Simulation summary

crystal, space group, case, theory, remark, energy relative to the Imm2 order with 36% unlike pairs [meV/atom]
orthorhombic ordered WSe0.5Te1.5, "Imm2, orthorhombic", "ordered, space group Imm2, 29% unlike pairs", MACE-MPA-0 (machine-learned potential), doubtful: it includes the strain energy of another functional's geometry, 0.397